DFT results

Within HSE06 on r2SCAN+rVV10 geometries, Pca2₁ HfO2 with 6.25% Sc on cation sites, compensated by vacancies on 1.56% of O sites ((001)-oriented film at -2% biaxial strain, single Hf30Sc2O63 special quasirandom structure, lowest unconstrained polarization-switching path found for 32 formula units) (remark: not checked against measurements; the path passes a structure below both polar states) is found to have an energy barrier for polarization reversal of 30.8 meV per formula unit.
Within LDA, polar orthorhombic (Pca21) HfO2 with Mg on 6.25% of the cation sites and W on 6.25% of the cation sites (stress-free, one quasi-random Hf28Mg2W2O64 cell, lowest unconstrained path found for polarization reversal in 32 formula units) (remark: not checked against measurements) is found to have an energy barrier for polarization reversal of 48.2 meV per formula unit.
Within r2SCAN, polar orthorhombic (Pca21) HfO2 with Ba on 3.12% of the cation sites and Mo on 3.12% of the cation sites (stress-free, one quasi-random Hf30BaMoO64 cell, uniform polarization reversal with oxygen crossing the cation planes, through Pbcm) (remark: not checked against measurements) is found to have an energy barrier for polarization reversal of 159.3 meV per formula unit, an energy of the switched state referenced to the as-built state, dopants staying on the same sites of 2.7 meV per formula unit and a Ps = ΔP/2 along the c axis of 70.5 μC/cm2.
Within r2SCAN, AlN (wurtzite), Dy content 25% of cation sites (zero stress, one Al36Dy12N48 SQS supercell, best unconstrained minimum-energy path found for switching 48 f.u.) (remark: not checked against measurements) is found to have an energy barrier for polarization reversal of 57.2 meV per formula unit.
Within PBEsol, wurtzite Al0.75Sc0.25N doped with Si (6.25% of cation sites), charge-compensated by cation vacancies (2.08% of cation sites) (Al32Sc12Si3N48 SQS (one configuration), (0001) film strained biaxially by +1%, homogeneous +P to -P or reverse switching through the layered hexagonal structure) (remark: not checked against measurements) is found to have an energy barrier for polarization reversal of 186.8 meV per formula unit, an energy of the switched state referenced to the as-built state, dopants staying on the same sites of -0.6 meV per formula unit and a Ps = ΔP/2 along the c axis of 109.3 μC/cm2.
ZnO (wurtzite), Ca content 25% of cation sites ((0001)-oriented film at +3% biaxial strain, single Zn36Ca12O48 special quasirandom structure, lowest unconstrained polarization-switching path found for 48 formula units) was studied in LDA (remark: not checked against measurements), where its energy barrier for polarization reversal equals 30.6 meV per formula unit.
Within LDA, Pca2₁ Hf0.5Zr0.5O2 with 6.25% Mg on cation sites, compensated by vacancies on 3.12% of O sites ((111) film with εxx = εyy = +2% in the film plane, one Hf15Zr15Mg2O62 SQS supercell, homogeneous reversal, former spacer layers carrying the polarization afterwards and former polar layers acting as spacers) (remark: not checked against measurements) is found to have an energy barrier for polarization reversal of 34.4 meV per formula unit, an energy of the switched state referenced to the as-built state, dopants staying on the same sites of 34.1 meV per formula unit and a Ps = ΔP/2 along the c axis of 40.4 μC/cm2.
ZnO (wurtzite), Be content 8.33% of cation sites ((0001)-oriented film at +1% biaxial strain, single Zn44Be4O48 special quasirandom structure, lowest unconstrained polarization-switching path found for 48 formula units) was studied in r2SCAN (remark: not checked against measurements), where its energy barrier for polarization reversal equals 54.6 meV per formula unit.
Within r2SCAN+rVV10, Pca2₁ Hf0.5Zr0.5O2 with 12.5% Ga on cation sites, compensated by vacancies on 3.12% of O sites ((001)-oriented film at -2% biaxial strain, single Hf14Zr14Ga4O62 special quasirandom structure, lowest unconstrained polarization-switching path found for 32 formula units) (remark: not checked against measurements; may be too low) is found to have an energy barrier for polarization reversal of 29.4 meV per formula unit.
Within r2SCAN+rVV10, (Zn, Ti)-codoped w-AlN with Zn on 8.33% and Ti on 8.33% of cation sites ((0001)-oriented film at +3% biaxial strain, single Al40Zn4Ti4N48 special quasirandom structure, lowest unconstrained polarization-switching path found for 48 formula units) (remark: not checked against measurements) is found to have an energy barrier for polarization reversal of 68.4 meV per formula unit.
polar orthorhombic (Pca21) Hf0.5Zr0.5O2 with Ca on 3.12% of the cation sites and Ta on 6.25% of the cation sites (stress-free, one quasi-random Zr15Hf14Ta2CaO64 cell, uniform polarization reversal with the polar and spacer layers swapping roles) was studied in r2SCAN+rVV10 (remark: not checked against measurements; another path to the same state is lower), where its energy barrier for polarization reversal equals 93.5 meV per formula unit.
Within PBEsol, polar orthorhombic (Pca21) Hf0.5Zr0.5O2 with Sn on 6.25% of the cation sites (Hf15Zr15Sn2O64 SQS (one configuration), (001) film strained biaxially by 0%, collective polarization reversal, anions crossing the cation planes, Pbcm-mediated) (remark: not checked against measurements) is found to have an energy barrier for polarization reversal of 153.4 meV per formula unit, an energy of the switched state referenced to the as-built state, dopants staying on the same sites of 0.5 meV per formula unit and a Ps = ΔP/2 along the c axis of 68.6 μC/cm2.